Simulation summary

DFT-r2SCAN run on ThAl3 (P6_3/mmc), face: (1 0 0), rich: Al finished: E_surf of the most favourable (100) termination at the Al-rich extreme = 1.24 J/m^2